monoclinic Ga3Al3As5P (Cm) by SevenNet-l3i5 (machine-learned potential) -> modulus of rigidity (Hill average) 31.62 GPa, E_VRH 81.62 GPa, maximum phonon frequency at Γ (simulation cell) 400.0 cm-1, enthalpy of mixing ΔH_mix from the P1 end members GaAlAs2 and GaAlP2 3.422 meV/atom, Poisson's ratio (Voigt–Reuss–Hill average) 0.291, theoretical Vickers hardness (H_v, empirical model) 4.774 GPa
RuVO4 (P21/c), (010) surface, 4.8 Å film by PBEsol -> average nearest-neighbour interatomic distance 1.801 Å, slab thickness d between the centres of the outermost atoms 3.818 Å, min. internuclear distance 1.702 Å
B3 MgO by PBE -> modulus of rigidity (Hill average) 47.99 GPa, E_VRH 126.6 GPa, elastic stiffness c11 144.3 GPa, elastic stiffness c12 102.2 GPa, elastic stiffness c44 82.48 GPa [experiment: MgO (Fm-3m): Young's modulus 310 GPa (ceramic, 298 K); MgO (cubic, Fm-3m): shear modulus 128 GPa (polycrystal, 293 K)]
rock salt LuS by r2SCAN -> incompressibility 111 GPa
orthorhombic ZrNbB4 (Immm) by PBEsol -> density of states within about 0.4 eV of the Fermi energy 0.244 states/eV per atom, direction-averaged Drude plasma frequency 6.640 eV, ρ_0λ averaged over transport directions 9.626 10⁻¹⁶ Ω m², enthalpy of mixing ΔH_mix from the P6/mmm end members ZrB2 and NbB2 -0.785 meV/atom
tetragonal Cs2SnBrI5 (I4mm), neutral vacancy on the Cs sublattice (VCs), simulation box of 36 atoms by PBEsol -> computed occupied-unoccupied gap 0.000 eV
Hf3TiO8 (I-42m) by PBEsol (remark: doubtful: the cell and its end members may not have kept one structure) -> enthalpy of mixing ΔH_mix from the P42/nmc end members HfO2 and TiO2 -25.26 meV/atom
AlB2N3, 2D sheet by revPBE+D3(BJ) -> formation energy per atom -0.87 eV/atom
trigonal In4Ga4SSe7 (P3m1), substitutional Zn impurity at the In site (ZnIn) (site 2 of 4), 25% Zn-doped by PBE+D3(BJ) -> a-axis length 3.865 Å, lattice parameter c 31.87 Å, average distance from the impurity site to the 4 nearest atoms 2.410 Å, ΔV/V (per-atom volumes) -2.553 %
cubic La4Pb3 (I-43d) by PBEsol -> computed E_g 0.00 eV
CuPt-ordered InGaAs2(11-20) surface (R3m), film thickness 8.3 Å by HSE06 -> computed E_g 1.69 eV [experiment: bulk Ga0.5In0.5As (alloy, F-43m): band gap 0.81 eV]
monoclinic Li2Au5(110) surface (C2/m), film thickness 8.0 Å by PBE+rVV10L (remark: doubtful: it includes the strain energy of another functional's geometry) -> surface energy 1.20 J/m^2
Pd2AuAgCu2Sn2 (Pm) by PET-OMAD-S (machine-learned potential) -> formation energy per atom -0.20 eV/atom
rhombohedral La4HfZr2O12 (R-3) by MACE-MPA-0 (machine-learned potential) -> volume per atom 14.0 Å³ per atom
rhombohedral Ga2In3As5(11-20) surface (R3m), film thickness 8.4 Å by r²SCAN+rVV10 -> E_vac − E_VBM 5.20 eV
monoclinic CrNbS2Se2 (P2/m) by rev-vdW-DF2 -> a-axis length 5.791 Å, b lattice parameter 3.399 Å, lattice parameter c 5.958 Å, ρ 5.198 g cm⁻³, average nearest-neighbour interatomic distance 2.430 Å, β (conventional cell) 91.05 deg
NaBa2O6Cl (Fm-3m) by PBEsol (remark: doubtful) -> low-frequency dielectric constant 12.0
Ag, (111) slab, ca. 7 Å thick, outermost silver exchanged for platinum by WC -> computed E_g 0.00 eV
MgZn (Amm2) by PBEsol -> density of states within about 0.4 eV of the Fermi energy 0.307 states/eV per atom
tetragonal MoCoNiCu (I-4m2) by PET-OMat-S (machine-learned potential) (remark: without LO-TO splitting) -> maximum zone-center phonon frequency (no LO-TO splitting) 259 cm-1
cubic Eu3Sb5O12 (I-43m), neutral O self-interstitial (O_i), simulation box of 40 atoms by PBEsol -> M_tot per cell 36 Bohr magnetons, largest local spin magnetic moment μ_spin 6.013 Bohr magnetons
monoclinic Al5GaAs2Sb4 (C2) by LDA -> a-axis length 5.962 Å, b lattice parameter 17.88 Å, lattice parameter c 5.961 Å
tetragonal SrSc2HfGe2 (I4mm) by LDA (remark: doubtful: it includes the strain energy of another functional's geometry) -> formation energy per atom -0.43 eV/atom
Sn2GeS5Se, 2D sheet by PBE -> average nearest-neighbour interatomic distance 2.500 Å, out-of-plane distance between the outermost atoms 3.052 Å, a-axis length 6.324 Å, b lattice parameter 10.92 Å, average bond length from Sn to its 6 closest atoms 2.614 Å, average bond length from Ge to its 6 closest atoms 2.480 Å
cubic Ta2C(001) surface (Fd-3m), film thickness 8.8 Å by r2SCAN -> surface energy 2.44 J/m^2
trigonal SnGe2Se2Te(11-20) surface (P3m1), film thickness 4.2 Å by optB88-vdW -> E_vac − E_VBM 5.11 eV
BiSb3Se4Te2 (Pm), sheet, 2 layers by HSE06@PBE -> E_vac − E_VBM 5.37 eV
trigonal AuInSn(11-20) surface (P3m1), film thickness 9.4 Å by PET-OMAD-S (machine-learned potential) -> surface energy 0.60 J/m^2
TiSi, (110) slab, thickness ≈ 7 Å by LDA -> computed E_g 0.00 eV
InGaAlAs3 (Pmm2), neutral Ga vacancy, 24-atom cell by LDA -> mean outward relaxation of the nearest neighbours around the defect -0.312 Å, maximum host-atom displacement Δr_max 0.558 Å
α-SnO (P4/nmm), 2D sheet, thickness of 2 layers by LDA -> cleaving energy 0.49 J/m^2
cubic Ti4Ni4Si3Ge (P-43m) by PBEsol -> effective mass of electrons 0.85 m0